Calculated properties

CaRu2O6 (space group P-31m) | r2SCAN | effective mass of holes in the a–b plane 1.6 m₀ | hole effective mass along the c axis 3.3 m₀
CsSrTiF6 (space group Imma) | r²SCAN+U | mh* along a 26 m₀ | hole effective mass along the c axis 42 m₀
C6H8N4O6S2 (space group #15) | r²SCAN+rVV10 | b-axis hole mass mh,b 2.0 m₀ | mh* along a 3.5 m₀
C11H11CdN3O8 (space group #2) | r²SCAN+rVV10 | mh* (4° from c) 12 m₀
NaCdAsO4 (space group #62) | r2SCAN | b-axis hole mass mh,b 1.9 m₀ | hole effective mass along the c axis 4.7 m₀ | mh* along a 8.6 m₀
CuZnPdF6 (space group #163) | r2SCAN | effective mass of holes in the a–b plane 3.2 m₀ | hole effective mass along the c axis 2.6 m₀
C11H9N5O8 (space group #9) | r²SCAN+rVV10 | mh* along a 11 m₀ | b-axis hole mass mh,b 12 m₀
C21H16O (space group #2) | r²SCAN+rVV10 | hole effective mass at 21° from [110] 2.4 m₀ | hole effective mass at 22° from [1−1−1] 7.5 m₀ | hole effective mass at 10° from [1−11] 8.7 m₀